| crystal | symmetry | system | functional | remark | result |
|---|---|---|---|---|---|
| ordered Hf₀.₅Zr₀.₅O₂ | Pc | Sc-on-Hf substitution paired with a C-on-O substitution, polar orthorhombic phase, Hf and Zr in alternate (001) planes, charge +2, spin 1/2, on the O site with 1 Hf and 2 Zr at a mean 2.11 Å, about C1 symmetry, nucleus: C with 2 O at 1.36 to 1.41 Å, 1 Zr at 2.22 Å, 1 Sc at 2.26 Å and 1 Hf at 2.66 Å, part of the defect and with the most spin | HSE06 hybrid DFT | - | isotropic ¹³C hyperfine coupling a 66.5 MHz; axial ¹³C hyperfine coupling b (A∥ = a + 2b) 60.6 MHz; net spin on the atom (in its Voronoi cell) 0.538 electrons; net s spin on the atom (in its PAW sphere) 0.019 electrons; net p spin on the atom (in its PAW sphere) 0.299 electrons |
| 4H-SiC | P63mc | B on Si's site next to Be on Si's site, 4H polytype, charge 0, spin 1/2, on the hexagonal site of Si and the hexagonal site of Si, about C1 symmetry, nucleus: C with 1 Be at 1.81 Å and 3 Si at 1.86 Å, 3.07 Å from the atom with the most spin | DD-PBE0 on HSE06 geometries | the cell is far too small for this state | isotropic ¹³C hyperfine coupling a 4.48 MHz; axial ¹³C hyperfine coupling b (A∥ = a + 2b) 5.47 MHz; net spin on the atom (in its Voronoi cell) 0.051 electrons |
| cubic diamond (carbon) | - | substitutional Zn impurity, charge +1, spin 3/2, about Td symmetry, nucleus: C with 4 C at 1.54 to 1.55 Å, 2.54 Å from the atom with the most spin, mean of 12 alike | r²SCAN on HSE06 geometries | in a test radical the isotropic part was over 25% off the all-electron value | isotropic ¹³C hyperfine coupling a 2.09 MHz; axial ¹³C hyperfine coupling b (A∥ = a + 2b) -0.34 MHz |
| h-boron nitride | - | C-on-N substitution paired with a B antisite on the N site, at the measured lattice, charge 0, spin 1/2, about C1 symmetry, nucleus: C with 4 B at 1.50 to 1.87 Å, part of the defect, 1.87 Å from the atom with the most spin | PBEsol on HSE06 geometries | - | isotropic ¹³C hyperfine coupling a 6.66 MHz; axial ¹³C hyperfine coupling b (A∥ = a + 2b) 9.31 MHz; net spin on the atom (in its Voronoi cell) 0.080 electrons |